Calculated properties

isolated neutral P–In diatomic system, lowest-energy state found, with respect to the isolated atoms / scalar-relativistic MP2 (remark: not checked against measurements) / energy relative to the separated atoms at R = 2 Å: -0.396 eV / energy relative to the separated atoms at R = 2.2 Å: -1.189 eV
isolated neutral B–Mo diatomic system, lowest state found, impact parameter b = 0, vs. Ecm / scalar-relativistic ωB97M-V (remark: not checked against measurements) / minimum interatomic separation R_min in a collision at 1000 eV: 0.3789 Å / minimum interatomic separation R_min in a collision at 3000 eV: 0.2359 Å
Ti2CN [I41/amd], vacancy-mediated Co diffusion, ordered alloy, substitutional on the Ti site, paired with a Ti vacancy / r2SCAN / Bader charge of Co in the lowest-energy configuration: 0.87 e / m_Co, lowest-energy state: 1.21 μ_B / defect-induced volume change upon relaxation, lowest-energy state: -3.3 Å3 / shortest Co–C interatomic distance in the most stable configuration: 2.02 Å / shortest Co–N interatomic distance in the most stable configuration: 2.22 Å
the gas-phase dissociative electron attachment e⁻ + CF2=CFCH=CH2 → CH2CHCCF2 + F⁻, parent molecule: 1,1,2-trifluoro-1,3-butadiene / CCSD(T)//ωB97X-D3(BJ) (remark: not checked against measurements) / reaction threshold energy from thermochemistry at 0 K: 1.52 eV
a free-standing (001) film of 6 cation layers cut from monoclinic (P21/c) HfO2, 2×1 cell, bare, doped with 1 La for Hf and 1 interstitial H per 53 Å² cell, dopants in the second cation layer / r2SCAN+rVV10 (remark: not checked against measurements; includes a lasting rearrangement of the host; includes a move of the H to the surface) / doping reaction energy (reactants: H2O and hexagonal La2O3, by-product: monoclinic HfO2): 0.254 eV per La / change in vacuum-level offset upon doping (face nearer the dopants minus far face): -0.22 eV
the aqueous reaction NH3 + SiF(OH)3 → HF + Si(OH)3(NH2), undissociated molecules at 1 mol/L in pure water, no explicit solvent / PBE0-D3(BJ)/SMD//B3LYP-D4 (remark: checked against only a few measurements; the continuum hydrates HF too weakly) / change in Gibbs energy on reaction at 25 °C: 75.1 kJ mol⁻¹
wurtzite Ga0.75Sc0.25N doped with 2.08% Gd on the cation sites, unstressed, disorder represented by a single Ga35Sc12GdN48 quasirandom cell / r2SCAN+rVV10 (remark: not checked against measurements) / clamped static relative permittivity perpendicular to the c axis: 10.56 / static relative permittivity εr along c at constant strain: 12.81
elementary step RhF4* + * → RhF3* + F* on Rh(111) / RPBE//rev-vdW-DF2 (remark: this method puts whole depositions too far uphill) / ΔE of reaction with adsorbates at infinite separation: 0.00 eV